When the (010) surface of CoNiTe4 (C2/m) (3.8 Å film) is calculated with AM05 (remark: doubtful: it includes the strain energy of another functional's geometry), the surface energy is 0.61 J/m². When the (11-20) surface of V4AuAsN2 (P-6m2) (4.5 Å film) is calculated with WC (remark: doubtful: it includes the strain energy of another functional's geometry), the surface energy is 2.14 J/m². We ran r2SCAN+SOC on TlY2RbS4(11-20) (P-6m2) (film 8.0 angstroms in thickness) (remark: doubtful: it includes the strain energy of another functional's geometry) and found that its surface energy is 0.64 J/m². In experiments on Ga (Cmce), the mean surface energy is 0.77 J/m² (293 K). We ran SOGGA on Ga(110) (Cmcm) (film 10.5 angstroms in thickness) (remark: doubtful: it includes the strain energy of another functional's geometry) and found that its surface energy is 0.66 J/m². We ran TM on BeCsBr3(010) (Cmc2_1) (film 21.4 angstroms in thickness) (remark: doubtful: it includes the strain energy of another functional's geometry) and found that its surface energy is 0.11 J/m². When Ir2TiCaGe(100) (I-4m2) (film 4.0 angstroms in thickness) is calculated with mBEEF (remark: doubtful: it includes the strain energy of another functional's geometry), the surface energy is 1.49 J/m². We ran HISS+SOC on Ir2LaGeP(100) (P4/nmm) (film 4.1 angstroms in thickness) (remark: doubtful: it includes the strain energy of another functional's geometry) and found that its surface energy is 1.38 J/m². When TlBeBr3(001) (C2/m) (film 5.4 angstroms in thickness) is calculated with DFT (PBEsol), the surface energy is 0.03 J/m². We ran PET-OMAD-S (machine-learned potential) on Ga3Nb4Ta(101) (I4/mcm) (film 11.3 angstroms in thickness) and found that its surface energy is 2.20 J/m². When Zr5C4N(010) (Immm) (film 4.6 angstroms in thickness) is calculated with PET-OMAD-S (machine-learned potential), the surface energy is 1.68 J/m². When the (010) surface of Co2AgCu2Al5 (Cm) (8.0 Å film) is calculated with HSE06 hybrid DFT (remark: doubtful: it includes the strain energy of another functional's geometry), the surface energy is 1.58 J/m². We ran DFT-LDA on the (0001) surface of MgNi2Cu3 (R-3m) (12.5 Å film) (remark: doubtful: it includes the strain energy of another functional's geometry) and found that its surface energy is 1.75 J/m². We ran LDA+U on the (010) surface of TiVO4 (P21/m) (11.0 Å film) (remark: doubtful: it includes the strain energy of another functional's geometry) and found that its surface energy is 0.70 J/m². We ran r2SCAN+rVV10 on Ge2C(110) (I4_1/amd) (film 7.4 angstroms in thickness) (remark: doubtful: it includes the strain energy of another functional's geometry) and found that its surface energy is 1.69 J/m². When ordered Ga0.4Al0.6P0.2As0.8(11-20) (R3m) (film 8.0 angstroms in thickness) is calculated with r2SCAN meta-GGA, the surface energy is 0.81 J/m². We ran DFT-LDA on Cu2La2O5(010) (Pbam) (film 5.2 angstroms in thickness) (remark: doubtful: it includes the strain energy of another functional's geometry) and found that its surface energy is 0.88 J/m².